DFT results

AuGe4 [Ccce] by Meep, on r²SCAN → wire grid's extinction ratio at 193 nm 11.4 dB, wire grid's transmittance at 193 nm 29 %